With r2SCAN+rVV10, we obtain for N adatom on OH/H-terminated GaAs(110) (one OH per top Ga, one H per top As) (0.74/nm² coverage) (remark: the surface is metastable, as it has a lower form; at best metastable, as a reacted form is lower in r2SCAN+rVV10; a bond of the surface opens) a length of the shortest adsorbate-to-surface N-Ga bond of 1.94 angstrom and a length of the shortest adsorbate-to-surface N-As bond of 1.81 angstrom.